Computed values

Q: What does optB88-vdW//rev-vdW-DF2 give for the bond scission of adsorbed Al(CH3)BrCl that gives AlBrCl* and CH3* on the Al-terminated (110) surface of Al3Ti (remark: the same calculation in rev-vdW-DF2 missed its lab check)?
A: The E_a from the adsorbed reactant is 0.35 eV and the apparent activation barrier, referenced to the gas-phase reactant is -1.45 eV.

Task: estimate the TASK result for an O vacancy with added 2 H near the interface of amorphous SiO2 on amorphous InGaZnO4 (model 2) (2.3 Å into the amorphous InGaZnO4 from interface 1) (remark: one site in one model; a metastable level in HSE06; the same calculation in HSE06 missed its lab check).
Answer: (+1/0) charge transition level above the VBM of amorphous InGaZnO4 1.30 eV

Q: What does LC-ωPBE-D3(BJ)/SMD//B3LYP-D4 give for the aqueous cleavage of the Si-O bond of Si(OH)3-OB(OH)2 (a cluster model of borosilicate glass) by HF (3 further explicit waters, etchant at 1 mol/L, associative path) (remark: this method missed its lab check)?
A: The overall free-energy barrier ΔG‡ (25 °C, largest climb from the reactants or any earlier minimum) is 65.7 kJ mol⁻¹ and the common logarithm of the transition-state theory (TST) rate per bond per second in 1 molar etchant at 25 °C is 1.3.

Q: What does CCSD(T)//ωB97X-D3(BJ) give for electron-impact ion-pair formation from gas-phase CH3CF=CH2 giving CH3CFCH⁺ and H⁻ (parent molecule: 2-fluoropropene) (remark: not checked against measurements)?
A: The thermochemical threshold at 0 K is 13.24 eV.

Task: estimate the r2SCAN+rVV10 result for the reaction Ru(EtCp)2 → C14H17Ru* + H* (by C-H scission, on the surface's metal atoms; Ru(EtCp)2 = bis(ethylcyclopentadienyl)ruthenium) at a full inhibitor layer of trimethoxy(propyl)silane (bound by Si(nPr)(OMe)3 → SiC5H13O2* + CH3O*; 1.7 per nm²) on pristine TiN(100) (slab cell with a surface area of 1.78 nm²) (remark: not checked against measurements; other bonds change too).
Answer: E(adsorbed products) − E(separated reactants) 1.37 eV

Task: estimate the r2SCAN result for interstitial H in TiSi2 [Cmcm] (another low site, H next to 2 Si and 3 Ti, 1.77 Å from the nearest ideal Si site).
Answer: Bader charge on H -0.61 e and hydrogen atomic volume V from Bader partitioning 4.5 Å3

Q: What does ωB97M-V//ωB97X-D3(BJ) give for O⁻ formation from gaseous RuO4 by electron-induced ion-pair dissociation, leaving RuO3⁺ (remark: not checked against measurements; unsure, as CCSD(T) disagrees; the double hybrid and the other functionals disagree)?
A: The thermochemical threshold at 0 K is 12.91 eV.

Task: estimate the r2SCAN result for an O atom (bonded to 1 In, 1 Ga and 2 Zn; 3.66 Å from the defect) at interstitial H (charge -1; as H on metal; nearest metals Ga at 1.6 Å, Ga at 2.1 Å, Zn at 2.9 Å, Ga at 3.2 Å and Ga at 3.2 Å) in amorphous InGaZnO_x (In/Ga/Zn molar ratio 2/1/2) (remark: such values missed their lab check; a learned potential made the glass; usually not the lowest form at this charge).
Answer: oxygen-17 quadrupolar coupling C_Q 3.93 MHz and quadrupolar asymmetry parameter η_Q 0.38

Task: estimate the detailed balance with unit sticking on optB88-vdW//rev-vdW-DF2 result for the Al(CH3)3 adsorbate on Ru(10-15) (remark: the same calculation in rev-vdW-DF2 missed its lab check on binding energies; some starts fell apart, so it may be short-lived).
Answer: log10 of the thermal desorption rate constant k_des in s⁻¹ at 200 °C -9.7, log10 of the thermal desorption rate constant k_des in s⁻¹ at 300 °C -5.0 and log10 of the thermal desorption rate constant k_des in s⁻¹ at 400 °C -1.7

Q: What does DD-PBE0 on r2SCAN+rVV10 geometries give for Bi-substituted rutile TiO2 (16-f.u. supercell, 2 Bi_Ti, 1 oxygen vacancy) (lowest-energy arrangement identified, zero stress, space group Cm (No. 8)) (remark: not checked against measurements; the rutile cell can't hold a distortion that may lower it)?
A: The calculated E_gap is 2.87 eV.

Task: estimate the B2GP-PLYP-D3(BJ)//ωB97X-D3(BJ) result for the gas-phase dissociative ionization e⁻ + OEt → MeCHO + H⁺ + 2 e⁻ (parent molecule: ethoxyl radical) (remark: not checked against measurements; a structure keeps a stray imaginary mode).
Answer: thermochemical threshold at 0 K 14.19 eV

Task: estimate the PBE0-D3(BJ)/SMD//B3LYP-D4 result for the aqueous cleavage of the Ti-N bond of Ti(OOH)(OH)2-NHTi(OH)3 (a cluster model of titanium nitride in peroxide) by HF2⁻ (3 additional explicit water molecules, 1 M etchant, pathway in which the metal first binds the incoming group) (remark: this method missed its lab check; the metal has fewer neighbors than in many solids, so may react far more easily than its film; the metal may hold too few waters; ωB97M-V's barriers on metals are below measured ones; forms with a further bridge, which can be much lower, were left out).
Answer: overall free-energy barrier ΔG‡ (25 °C, largest climb from the reactants or any earlier minimum) 24.9 kJ mol⁻¹ and common logarithm of the transition-state theory (TST) rate per bond per second in 1 molar etchant at 25 °C 8.4